First-principles data

crystal	space group	case	theory	remark	result
Ga1 Sn2 Zr5	I4/mcm, #140	(1 0 1) surface, 12.2 Å thick	BEEF-vdW	doubtful: it includes the strain energy of another functional's geometry	surface formation energy 1.64 J/m^2
Ca2 K1 Rb1 Sb2	P4mm, #99	neutral vacancy on the Rb sublattice (VRb), pure-element reservoirs, 24-atom supercell	HSE06	doubtful: it includes the strain energy of another functional's geometry	defect formation enthalpy ΔH_f 2.36 eV
Al1 Mg1 Sc1 Y1	F-43m, #216	-	HSE06	doubtful: it includes the strain energy of another functional's geometry	heat of formation -0.34 eV atom⁻¹
Ir2 Sn1 Ti2	P4/mbm, #127	neutral vacancy on the Sn sublattice (VSn), 30-atom supercell	r²SCAN	-	electronic DOS in a window of about ±0.4 eV centered on the Fermi energy 0.498 states/eV per atom
Cs2 F6 Na1 V1	R-3m, #166	neutral vacancy on the F sublattice (v_F) (site 1 of 2), 40-atom supercell	LC-ωPBE	-	theoretical energy of the lowest unoccupied state relative to the highest occupied state 5.412 eV; total spin magnetic moment of the cell 9 Bohr magnetons; highest spin moment of any atom 2.216 Bohr magnetons
RbMnSe2	I-4m2	(100) surface, 7.9 Å film	PBEsol+DMFT	-	max. long-lived d moment (PM state) 3.868 Bohr magnetons; max. instantaneous d moment 4.005 Bohr magnetons
Mg3 Pb5 S7 Se1	Cm, #8	Cl on the S site (ClS) (site 7 of 7), 1 of 21 replaced	optPBE-vdW	doubtful	total spin magnetic moment of the cell 0.246 Bohr magnetons; highest spin moment of any atom 0.008 Bohr magnetons
Ba3 Fe2 O9 Ru1	P-3m1, #164	neutral vacancy on the Fe sublattice (VFe), pure-element reservoirs, 30-atom supercell	r²SCAN+rVV10	-	defect formation enthalpy ΔH_f 4.62 eV
In1 Ir2 W1	P4/mmm, #123	(1 1 0) surface, 16.1 Å thick	HSE12	doubtful: it includes the strain energy of another functional's geometry	surface formation energy 2.43 J/m^2
Hf2 S5 Se3 Sn2	Pm, #6	-	r²SCAN+rVV10	-	theoretical maximum gap around the Fermi energy 0.868 eV; theoretical energy of the lowest unoccupied state relative to the highest occupied state 0.868 eV
Ge1 O8 Sc1 Si1 Ta1	I-4m2, #119	-	PBEsol	-	⟨ε_∞⟩ 4.560; static refractive index n(0) averaged over directions 2.135; optical birefringence (extraordinary minus ordinary) 0.077
CaIn2Ir4Ge4	I-42m	(100) surface, 10.3 Å film	r²SCAN	-	surface formation energy 1.96 J/m^2
C4 Ta3 Zr1	Pmmm, #47	-	r²SCAN+SOC	-	electronic DOS in a window of about ±0.4 eV centered on the Fermi energy 0.307 states/eV per atom
Ag1 Cr2 H4 O10 Sc1	P-1, #2	neutral vacancy on the O sublattice (VO) (site 3 of 5), 36-atom supercell	PBEsol	-	total spin magnetic moment of the cell 2 Bohr magnetons
PdGeSe4	P2/m	sheet, 1 layer	MS-B86bl	-	CBM depth below vacuum 4.97 eV
Cu6 Ta1 Ti2	P6/mmm, #191	(11-20) surface, 10.9 Å thick	r²SCAN	-	electronic DOS in a window of about ±0.2 eV centered on the Fermi energy 0.686 states/eV per atom
Ir2 Rh1 Sc4	R-3m, #166	-	HSE12s	-	electronic DOS in a window of about ±0.2 eV centered on the Fermi energy 0.555 states/eV per atom
Al27 Cu2 Ni16	Cm, #8	pair arrangement: intermediate	r²SCAN	-	minimum distance between the two copper atoms 4.011 Å
Al3 As5 B1 In1	R3m, #160	(11-20) surface, 7.9 Å thick	LDA	doubtful: it includes the strain energy of another functional's geometry	surface formation energy 0.64 J/m^2
Al1 As1 In1 P1	Pmm2, #25	(0 1 0) surface, 10.2 Å thick	r²SCAN	-	VBM depth below vacuum 5.34 eV
Mn1 O6 Sr1 Te1	P312, #149	neutral Sr interstitial (Sr_i), pure-element reservoirs, 27-atom supercell	PBEsol	-	defect formation enthalpy ΔH_f -1.51 eV
MgRuRhSi	F-43m	Ga substituting for Si, 1 in 8	HISS	-	electronic DOS in a window of about ±0.4 eV centered on the Fermi energy 0.225 states/eV per atom
Al3 Ba2 Ge4 Mg1	P-4m2, #115	neutral vacancy on the Ge sublattice (VGe) (site 2 of 3), 30-atom supercell	SCAN	-	electronic DOS in a window of about ±0.4 eV centered on the Fermi energy 0.253 states/eV per atom
iridium diboride (IrB2)	Pmmn, #59	-	LDA	-	electronic DOS in a window of about ±0.2 eV centered on the Fermi energy 0.271 states/eV per atom